[harmonic transition-state theory on RPBE//rev-vdW-DF2] Ir(acac)3* → Ir(CH₃C(O)CC(CH₃)O)(acac)2* + H* on CH₃-modified Ir(111) (CH₃ coverage 3.7 nm⁻²), 1.61 nm² cell, acac: acetylacetonate (remark: may be too fast, as any rise to the separated fragments isn't counted; the reactant is unbound in this method, so this means little): log10 of the forward rate coefficient in s⁻¹ at 200 °C = 8.8, log10 of the forward rate coefficient in s⁻¹ at 300 °C = 9.6, log10 of the forward rate coefficient in s⁻¹ at 400 °C = 10.2
[harmonic transition-state theory on RPBE//rev-vdW-DF2] surface reaction HCOOH_ads → HCO_ads + OH_ads on Ru(0001) with a Cl precoverage of 5.9 × 10¹⁴ atoms/cm², slab area 1.02 × 10⁻¹⁴ cm² per cell (remark: the barrier may be too high, as the path starts above the reactants' lowest state): log10 of the forward rate coefficient in s⁻¹ at 200 °C = -0.4, log10 of the forward rate coefficient in s⁻¹ at 300 °C = 1.8, log10 of the forward rate coefficient in s⁻¹ at 400 °C = 3.3, log10 of the reverse reaction rate per site in s⁻¹ at unit coverages and 300 °C = 5.5
[harmonic transition-state theory on optB88-vdW//rev-vdW-DF2] bond-breaking step RhF₆* → RhF₅* + fluorine adatom on rhodium (111) with a preadsorbed C₂H₅ density of 5.0 nm⁻², slab area 1.01 × 10⁻¹⁴ cm² per cell (remark: the same calculation in rev-vdW-DF2 missed its lab check on clean surfaces' barriers; may be too fast, as any rise to the separated fragments isn't counted): log10 of the forward rate coefficient in s⁻¹ at 200 °C = 3.4, log10 of the forward rate coefficient in s⁻¹ at 300 °C = 5.2, log10 of the forward rate coefficient in s⁻¹ at 400 °C = 6.5